Crystal & Theory & Volumetric cohesive energy E_coh/V calculated with diffusion QMC [eV/Å³] \\
\hline
beta-Si3N4 & derived from r²SCAN and from diffusion Monte Carlo on cohesion (with LDA's fixed nodes) & 0.585 \\